First-principles data

F2 on the clean bixbyite In2O3(111) surface, non-dissociative adsorption, θ = 0.56 nm⁻²
functional: r²SCAN+rVV10
remark: at best metastable, as a reacted form is lower in r2SCAN+rVV10
shortest nonbonded distance from adsorbate F to surface O: 2.03 Å
largest change in F-F bond length on adsorption: 0.153 Å